Simulation summary

Formula & Case & Functional & Remark & Result \\
\hline
InGaZnO$_{4}$:Si (R3m) at a doping concentration of 4.9×10²⁰ cm⁻³ (4% of In replaced) & crystal with separate Ga and Zn layers, periodically repeated neutral dopants, lattice parameters fixed at the undoped r2SCAN values & r²SCAN & not checked against measurements & direction-averaged linear strain of the lattice at zero stress -0.165 %; stress-free strain along c 0.027 %; strain ⊥ c expected on cell optimisation -0.261 %; solute lattice expansion coefficient (linear strain per solute number density) -3.36 Å^3; calculated ΔE$_{g}$ from dopant-induced strain only 0.014 eV \\
heavily aluminum-doped silicon (Fd-3m, 3.12% of sites substituted, 1.5×10²¹ cm⁻³) & periodically repeated neutral dopants, lattice constants fixed at the undoped r2SCAN values & r²SCAN & - & direction-averaged linear strain of the lattice at zero stress 0.274 %; solute lattice expansion coefficient (linear strain per solute number density) 1.77 Å^3 \\
ZnO (space group P63mc) doped with 1.2×10²¹ cm⁻³ B (2.78% of the Zn sublattice) & periodically repeated neutral dopants, lattice constants fixed at the undoped r2SCAN values & r²SCAN & not checked against measurements & direction-averaged linear strain of the lattice at zero stress -0.486 %; stress-free strain along c -0.411 %; strain ⊥ c expected on cell optimisation -0.523 %; solute lattice expansion coefficient (linear strain per solute number density) -4.13 Å^3; calculated ΔE$_{g}$ from dopant-induced strain only 0.020 eV \\
2H-MoS$_{2}$ (P63/mmc) with 12.5% of the Mo atoms replaced by Ta (2.3×10²¹ cm⁻³) & bulk layered solid, periodic dopant array in the neutral charge state, lattice constrained to that of the undoped solid (r2SCAN+rVV10) & r²SCAN+rVV10 & not checked against measurements & direction-averaged linear strain of the lattice at zero stress 0.097 %; stress-free strain along c -1.401 %; strain ⊥ c expected on cell optimisation 0.847 %; solute lattice expansion coefficient (linear strain per solute number density) 0.42 Å^3; calculated ΔE$_{g}$ from dopant-induced strain only -0.090 eV \\
4H-SiC (space group P6₃mc) with 0.781% of the C atoms replaced by B (3.8×10²⁰ cm⁻³) & periodic array of neutral dopants, site beside 4 Si (quasi-cubic), at the undoped r2SCAN lattice, site symmetry 3m & r²SCAN & not checked against measurements; another form is close in energy, and other methods may prefer it & direction-averaged linear strain of the lattice at zero stress 0.061 %; stress-free strain along c 0.096 %; strain ⊥ c expected on cell optimisation 0.044 %; solute lattice expansion coefficient (linear strain per solute number density) 1.62 Å^3; calculated ΔE$_{g}$ from dopant-induced strain only -0.003 eV \\
ZnO (space group P63mc) doped with 2.6×10²¹ cm⁻³ Sn (6.25% of the Zn sublattice) & periodically repeated neutral dopants, lattice constants fixed at the undoped r2SCAN values & r²SCAN & not checked against measurements & direction-averaged linear strain of the lattice at zero stress 0.913 %; stress-free strain along c 1.702 %; strain ⊥ c expected on cell optimisation 0.519 %; solute lattice expansion coefficient (linear strain per solute number density) 3.45 Å^3; calculated ΔE$_{g}$ from dopant-induced strain only -0.055 eV \\
GaN (space group P63mc) doped with 2.7×10²¹ cm⁻³ Si (6.25% of the Ga sublattice) & periodically repeated neutral dopants, lattice constants fixed at the undoped r2SCAN values & r²SCAN & not checked against measurements & direction-averaged linear strain of the lattice at zero stress -0.026 %; stress-free strain along c 0.095 %; strain ⊥ c expected on cell optimisation -0.087 %; solute lattice expansion coefficient (linear strain per solute number density) -0.10 Å^3; calculated ΔE$_{g}$ from dopant-induced strain only -0.001 eV \\
S-substituted InP (F-43m, 3.7% S occupancy on the P site, 7.3×10²⁰ cm⁻³) & neutral dopants in a periodic supercell, undoped r2SCAN+rVV10 lattice parameters & r²SCAN & not checked against measurements; rough, as the carriers share unlike valleys & direction-averaged linear strain of the lattice at zero stress 0.217 %; solute lattice expansion coefficient (linear strain per solute number density) 2.98 Å^3; calculated ΔE$_{g}$ from dopant-induced strain only -0.038 eV \\
SnO2 (P42/mnm) with Ge on 3.12% of the Sn sites (8.6×10²⁰ cm⁻³) & periodic array of neutral dopants, at the undoped r2SCAN lattice & r²SCAN & not checked against measurements & direction-averaged linear strain of the lattice at zero stress -0.248 %; stress-free strain along c -0.305 %; strain ⊥ c expected on cell optimisation -0.219 %; solute lattice expansion coefficient (linear strain per solute number density) -2.87 Å^3; calculated ΔE$_{g}$ from dopant-induced strain only 0.089 eV \\
SnO$_{2}$ (tetragonal, P42/mnm) with 4.17% Ti occupancy of the Sn site (1.1×10²¹ cm⁻³) & periodically repeated neutral dopants, lattice constants fixed at the undoped r2SCAN values & r²SCAN & not checked against measurements & direction-averaged linear strain of the lattice at zero stress -0.185 %; stress-free strain along c -0.281 %; strain ⊥ c expected on cell optimisation -0.137 %; solute lattice expansion coefficient (linear strain per solute number density) -1.61 Å^3; calculated ΔE$_{g}$ from dopant-induced strain only 0.068 eV \\
InAs (F-43m) with C on 1.56% of the As sites (2.8×10²⁰ cm⁻³) & periodic array of neutral dopants, at the undoped r2SCAN+rVV10 lattice & r²SCAN & not checked against measurements & direction-averaged linear strain of the lattice at zero stress -0.275 %; solute lattice expansion coefficient (linear strain per solute number density) -9.90 Å^3; calculated ΔE$_{g}$ from dopant-induced strain only 0.045 eV \\
3C polytype of SiC (F-43m) with phosphorus substituting for 3.7% of the silicon at a dopant density of 1.8×10²¹ cm⁻³ & periodically repeated neutral dopants, lattice constants fixed at the undoped r2SCAN values & r²SCAN & not checked against measurements & direction-averaged linear strain of the lattice at zero stress -0.160 %; solute lattice expansion coefficient (linear strain per solute number density) -0.89 Å^3; calculated ΔE$_{g}$ from dopant-induced strain only -0.003 eV \\
C-substituted InP (F-43m, 1.56% C occupancy on the P site, 3.1×10²⁰ cm⁻³) & neutral dopants in a periodic supercell, undoped r2SCAN+rVV10 lattice parameters & r²SCAN & not checked against measurements & direction-averaged linear strain of the lattice at zero stress -0.218 %; solute lattice expansion coefficient (linear strain per solute number density) -7.12 Å^3; calculated ΔE$_{g}$ from dopant-induced strain only 0.038 eV \\
Si3Ge (P-4m2) with As on 3.12% of the Ge sites (3.8×10²⁰ cm⁻³) & ordered alloy, periodic array of neutral dopants, at the undoped r2SCAN lattice & r²SCAN & not checked against measurements; rough, as the carriers share unlike valleys & direction-averaged linear strain of the lattice at zero stress -0.030 %; stress-free strain along c 0.057 %; strain ⊥ c expected on cell optimisation -0.073 %; solute lattice expansion coefficient (linear strain per solute number density) -0.80 Å^3; calculated ΔE$_{g}$ from dopant-induced strain only -0.009 eV \\
B-doped Si$_{3}$Ge (P-4m2, 3.12% of Ge sites substituted, 3.8×10²⁰ cm⁻³) & ordered alloy, neutral dopants in a periodic supercell, undoped r2SCAN lattice parameters & r²SCAN & not checked against measurements & direction-averaged linear strain of the lattice at zero stress -0.262 %; stress-free strain along c -0.251 %; strain ⊥ c expected on cell optimisation -0.267 %; solute lattice expansion coefficient (linear strain per solute number density) -6.94 Å^3; calculated ΔE$_{g}$ from dopant-induced strain only -0.018 eV \\
InGaZnO$_{4}$ (space group R3m) doped with 3.1×10²¹ cm⁻³ Lu on 25% of the In sites & crystal with separate Ga and Zn layers, periodically repeated neutral dopants, lattice parameters fixed at the undoped r2SCAN values & r²SCAN & not checked against measurements & direction-averaged linear strain of the lattice at zero stress 0.142 %; stress-free strain along c -0.332 %; strain ⊥ c expected on cell optimisation 0.379 %; solute lattice expansion coefficient (linear strain per solute number density) 0.46 Å^3; calculated ΔE$_{g}$ from dopant-induced strain only -0.004 eV \\